First-principles data

| compound | space group | system | theory | remark | result |
|---|---|---|---|---|---|
| ordered Sn₀.₅Ge₀.₅Bi₂Te₄ | - | nanosheet | HSE06@PBE | - | calculated band gap 0.5 eV |
| MnCrFeO4 | Imma | - | DFT-r2SCAN | - | largest spin moment on one atom 4.360 μB |
| Sr₂PbSnO₆ | Fm-3m | - | DFT-PBEsol | doubtful: it includes the strain energy of another functional's geometry | formation energy -2.0 eV/atom |
| ordered Hg₀.₅Zn₀.₅ | P4/mmm | - | DFT-PBE | - | density of states within about 0.2 eV of the Fermi level 0.302 states/eV per atom; shear modulus (Hill average) 5.62 GPa; Young's modulus (Hill average) 16.17 GPa; elastic constant C11 43.98 GPa; elastic constant C12 37.22 GPa; elastic constant C13 38.06 GPa |
| cubic BaSnO₃ | - | +1% strain along [111], no Poisson relaxation | vdW-DF2 | - | energy relative to the unstrained cell 1.051 meV/atom; uniaxial stress, positive in tension 2.108 GPa |
| PdPt₃Si₄ | Pm | with the lattice vectors of PdNi₃Si₄ | DFT-PBE | - | density of states within about 0.2 eV of the Fermi level 0.213 states/eV per atom |
| YSc₂In₂N₅ | R3m | - | PET-OMat-S (machine-learned potential) | - | bulk modulus 169 GPa |
| HfZrNbN3 | P-3m1 | P-3m1 order with 33% unlike pairs | DFT-PBE | - | volume 12 Å³/atom |
| WMoO6 | P4/mmm | at 9 GPa | PET-OMat-S (machine-learned potential) | without LO-TO splitting | highest zone-center phonon 1036 cm-1 |
| Ge₂C | P3m1 | - | DFT-PBE | - | density of states within about 0.2 eV of the Fermi level 0.220 states/eV per atom |
| TiTaCo₆ | P4/mmm | shear strain of +3.38% between the [110] and [001] directions | DFT (LDA) | - | density of states within about 0.2 eV of the Fermi level 1.124 states/eV per atom; energy relative to the unstrained cell 7.413 meV/atom; shear stress 6.353 GPa |
| Li₂CSe₃ | C2/m | - | DFT-r2SCAN | doubtful: it includes the strain energy of another functional's geometry | formation energy -0.3 eV/atom |